Calculated properties

O vacancy with added N near the amorphous Al$_{2}$O$_{3}$/amorphous InGaZnO$_{4}$ interface, 1.5 Å from interface 1 on the amorphous InGaZnO$_{4}$ side / DFT-r2SCAN (remark: one site in one model; the glass itself may hold the carrier; the same calculation in HSE06 missed its lab check) / (+2/+1) charge transition level above the a-InGaZnO$_{4}$ VBM 0.95 eV
V_O near the a-SiO$_{2}$/a-InGaZnO$_{4}$ interface, model 2, 1.7 Å from interface 1 on the amorphous SiO$_{2}$ side / TASK (remark: one site in one model; a metastable level in HSE06; a nearby site is lower; a lower state of another sort isn't counted; includes a wider rearrangement of the stack; the same calculation in HSE06 missed its lab check) / (+2/+1) charge transition level above the a-InGaZnO$_{4}$ VBM 1.88 eV / (+1/0) charge transition level above the a-InGaZnO$_{4}$ VBM 0.72 eV